DFT results

[HSE06-D3(BJ)//r²SCAN+rVV10] dried amorphous SiO2, with strained, exposed Si and 1.4 free OH per nm², reaction O-H* + HfCl4 → O-HfCl3* + HCl at a full inhibitor layer of aniline (bound by aniline → C6H6N* + H*; 1.4 per nm²), less one molecule per cell,, 1.45 nm² cell (remark: not checked against measurements; one patch of a glass that a learned potential made; the slab has a lower form): energy of the transition state with respect to the separated reactants = -0.25 eV, energy barrier with respect to the adsorbed state = 1.26 eV, ΔETS, inhibited minus uninhibited surface, each at its best site = 0.16 eV, reaction energy from the separated reactants to the adsorbed products = -0.87 eV, overall energy change of reaction from isolated reactants to isolated products = -0.34 eV
[ωB97M-V//r²SCAN+rVV10] OH-terminated amorphous Al2O3 (7.2 OH nm⁻²), reaction [C2H3O2]* + Mo(cht)(CO)3 → [C2H3O2]Mo(cht)(CO)2* + CO (Mo(cht)(CO)3 = tricarbonyl(cycloheptatriene)molybdenum) at a full inhibitor layer of acetic acid (bound by AcOH + OH* → C2H3O2* + H2O; 5.4 per nm²), 1.11 nm² cell (remark: not checked against measurements; an unconfirmed saddle; one patch of a glass that a learned potential made; the reference layer relaxed to a lower form; the slab has a lower form): energy of the transition state with respect to the separated reactants = 0.95 eV, energy barrier with respect to the adsorbed state = 1.75 eV
[optB88-vdW//r²SCAN+rVV10] clean (0001) facet of Ru, reaction [C7H5O]* + Hf(NMe2)4 → NMe2* + [C7H5O]Hf(NMe2)3* (Hf(NMe2)4 = tetrakis(dimethylamido)hafnium) at a full inhibitor layer of benzaldehyde (bound by benzaldehyde → C7H5O* + ½ H2; 2.5 per nm²), 1.57 nm² cell (remark: not checked against measurements; from a constrained structure, not a true saddle): energy of the transition state with respect to the separated reactants = 1.30 eV, energy barrier with respect to the adsorbed state = 2.40 eV
[optB88-vdW//r²SCAN+rVV10] clean (110) facet of W, reaction Mo(CO)6 → Mo(CO)5* + CO* at a full inhibitor layer of 1,3-dimethylimidazol-2-ylidene (bound by IMe → C5H7N2* + ½ H2; 3.4 per nm²), 1.48 nm² cell (remark: not checked against measurements; other bonds change too; the top may be a constrained point on the way into the layer): energy of the transition state with respect to the separated reactants = -0.56 eV, ΔETS, inhibited minus uninhibited surface, each at its best site = 3.94 eV
[r²SCAN+rVV10] amorphous HfO2 with 6.7 OH per nm², reaction O-H* + HfCp(NMe2)3 → O-Hf(C5H5)(NMe2)2* + HNMe2 (HfCp(NMe2)3 = (cyclopentadienyl)tris(dimethylamido)hafnium) at a full inhibitor layer of isopropanol (bound by iPrOH + OH* → C3H7O* + H2O; 5.0 per nm²), less one molecule per cell,, 1.19 nm² cell (remark: not checked against measurements; from a constrained structure, not a true saddle; one patch of a glass that a learned potential made): energy of the transition state with respect to the separated reactants = 3.56 eV, energy barrier with respect to the adsorbed state = 4.26 eV, ΔETS, inhibited minus uninhibited surface, each at its best site = 5.29 eV
[rev-vdW-DF2 on r²SCAN+rVV10 geometries] amorphous Si3N4, reaction Si-N + NH3 → Si-NH2 + H-N of one molecule with one Si-N bond, lowest found in a search over such bonds (remark: barely checked against measurements; a learned potential made the glass; probably about 0.2 eV too low, to judge by coupled cluster on molecules; the attacked bond doesn't fully break): ΔE‡ (relative to the separated gas molecule and glass) = 0.63 eV
[rev-vdW-DF2//r²SCAN+rVV10] clean (110) facet of Mo, reaction MoCp2H2 → MoH(C5H5)2* + H* (MoCp2H2 = bis(cyclopentadienyl)dihydridomolybdenum) at a full inhibitor layer of (dimethylamino)trimethylsilane (bound by SiMe3(NMe2) → SiC5H14N* + ½ H2; 2.0 per nm²), less one molecule per cell,, 1.54 nm² cell (remark: not checked against measurements; from a constrained structure, not a true saddle; the true top may be higher): energy of the transition state with respect to the separated reactants = -2.77 eV, ΔETS, inhibited minus uninhibited surface, each at its best site = 0.14 eV
[rev-vdW-DF2//r²SCAN+rVV10] clean (111) facet of Cu, reaction RuO4 → RuO3* + O* at a full inhibitor layer of methanethiol (bound by MeSH → CH3S* + ½ H2; 6.1 per nm²), less one molecule per cell,, 1.48 nm² cell (remark: not checked against measurements; an unconfirmed saddle; the inhibitors move aside, over an unknown barrier): energy of the transition state with respect to the separated reactants = -1.34 eV, energy barrier with respect to the adsorbed state = 0.91 eV, ΔETS, inhibited minus uninhibited surface, each at its best site = 0.45 eV